Calculated properties

Task: estimate the B3LYP-D4/C-PCM result for aqueous SiF3-CH3 (before any attack on the bond shown by the dash).
Answer: Si-C distance (bond to the leaving group) 1.815 Å

Task: estimate the hybrid DFT (HSE06) result for Rh(Hf) in monoclinic hafnium oxide in P2_1/c (M_tot = 1 μ_B at q = -4, M_tot = 0 μ_B at q = -5) (remark: one charge is never the lowest (negative U); such barriers missed their lab check, and real ones can be far lower).
Answer: classical capture barrier from the configuration-coordinate curves (electron capture at charge -4) 0.09 eV and Marcus capture barrier (electron capture at charge -4) 0.06 eV